{"compound": "the reaction HCOOH* → HCOO* + H* on Ru(10-15) precovered with 8.9 O per nm²", "system": "1.35 nm² cell", "method": "rev-vdW-DF2", "remark": "this method missed its lab check on clean surfaces' barriers; the layer rearranges into a higher form than its reference, and a lower one may exist; the search may have missed a lower arrangement of the layer", "forward activation barrier from the adsorbed reactant [eV]": 0.92, "activation energy of the reverse reaction from the separately adsorbed products [eV]": 1.14, "transition-state destabilization relative to the clean surface, both energies referenced to the gas (positive = less stable) [eV]": 0.79}
{"compound": "Zn at the Ir(111)/TiN(111) coincidence interface with Ti-terminated TiN", "system": "one solute atom per 1.02 nm², matched at 16:13 surface cells, rotated by 13.9°, TiN strained by 0.8% and 0.8%", "method": "DFT (PBEsol)", "remark": "the same calculation in r2SCAN missed its lab check; an idealized interface, with no sites tried inside the TiN; the conductor would break within itself first", "Rice-Wang embrittlement energy per solute atom, signed negative for embrittlers and positive for cohesion enhancers, solute ending up on the TiN fracture surface [eV]": -0.05}
{"compound": "Ni(CH2CHCH2)Cp adsorbed on Si-terminated NiSi2(111) precovered with 5.2 CH3 per nm²", "system": "1.15 nm² cell", "method": "RPBE//rev-vdW-DF2", "remark": "the same calculation in rev-vdW-DF2 missed its lab check on clean surfaces", "E_f relative to CpNi(allyl)(g) [eV]": 1.38, "shift in adsorption energy vs. the clean surface (positive if weaker) [eV]": 1.82}
{"compound": "B2H6 adsorbed on the clean GaN(10-10) surface", "system": "coverage 1.01 per nm², intact", "method": "r²SCAN+rVV10", "remark": "at best metastable, as a reacted form is lower in r2SCAN+rVV10", "length of the shortest adsorbate-to-surface H-Ga bond [Å]": 2.09, "largest Δd(B-H) on adsorption [Å]": 0.022}
{"compound": "crystalline CuCl2", "space_group": "C2/m", "system": "etch reaction CuCl2(s) + iPrOH(g) → CuCl(OiPr)(g) + HCl(g)", "method": "RPBE//r²SCAN+rVV10", "remark": "only r2SCAN+rVV10 has a lab check's verdict", "overall energy of reaction per atom etched [eV]": 1.07}
{"compound": "reaction NiCp(NO)* → Ni(cyclo[CCHCHCHCH])(NO)* + H* on Ni/Si-terminated NiSi(111) precovered with 5.2 Cl per nm²", "system": "1.16 nm² cell", "method": "harmonic transition-state theory on r²SCAN+rVV10//rev-vdW-DF2", "remark": "the same calculation in rev-vdW-DF2 missed its lab check on clean surfaces' barriers; the barrier may be too high, as the path starts above the reactants' lowest state; the layer rearranges into a higher form than its reference, and a lower one may exist; the search may have missed a lower arrangement of the layer; may be too fast, as any rise to the separated fragments isn't counted", "log10 γ (reaction probability per gas-phase collision with the surface, no blocking by the layer, 300 °C)": -7.2}
{"compound": "O interstitial near the amorphous Al2O3/amorphous In3GaZn2O8 interface", "system": "6.2 Å into the amorphous In3GaZn2O8 from interface 2, bonded to 1 In + 2 O at charge +2, bonded to 2 In + 1 Zn at charge -2", "method": "TASK", "remark": "one site in one model; shallow levels aren't counted; the defect moves or rebonds away from this site; its depth differs with its charge", "q(EF = E_VBM), a-In3GaZn2O8 [e]": 1, "thermodynamically stable charge state for EF at the a-In3GaZn2O8 CBM [e]": -2}
{"compound": "In-Ga-Zn oxide (amorphous, 2:3:1 metal atomic ratio)", "system": "O atom (bonded to 1 In, 1 Ga and 1 Zn at 1.87 to 2.14 Å), defect-free, quenched sample 7", "method": "HSE06 on r²SCAN geometries", "remark": "such values missed their lab check; a learned potential made the glass", "¹⁷O NMR quadrupolar coupling parameter C_Q [MHz]": -4.60}